DFT results

We ran DFT-r2SCAN on an O atom (bonded to 2 Ga and 1 Zn; 2.29 Å from the defect) at interstitial H (charge -1; as a hydroxyl; nearest metals Zn at 2.5 Å, Ga at 2.7 Å, Ga at 2.8 Å, Zn at 2.8 Å and In at 2.9 Å) in melt-quenched amorphous InGaZnO₄ (quench rate 3 K/ps) (remark: not checked against measurements; a learned potential made the glass; metals trap two of the electrons, and in HSE06 such forms are almost never as stable as charge +1; without the cell's charged background, about 0.2 eV higher per unit of positive charge; with the core hole its sign may differ) and found that its initial-state O 1s binding-energy shift (relative to its element's mean in the defect-free film) is 0.17 eV and its initial-state O 1s binding-energy shift (relative to the same atom without the defect) is 0.04 eV.